Computed values

Compound; Symmetry; Method; Remark; E_f [eV atom⁻¹]
Ba-Zn compound Ba₂Zn₃; Immm; DFT-r2SCAN; -; -0.21
Cd5HgTe6; P3m1; PBEsol+D3; doubtful: it includes the strain energy of another functional's geometry; -0.27
Mg-Ru-Pt-Al compound MgRuPtAl; F4̄3m; rVV10; -; -0.67
ZnHg₃SeS₂Te; Cm; DFT (LDA); doubtful: it includes the strain energy of another functional's geometry; -0.27